First-principles data

| compound | symmetry | method | remark | result |
|---|---|---|---|---|
| Br3 In1 | No. 14 | PBE0 | - | computed VBM–CBM gap 4.24 eV |
| O3 Sn2 Zn1 | No. 71 | MACE-MPA-0 (machine-learned potential) | without LO-TO splitting | ω_max(Γ) 461 cm^-1 |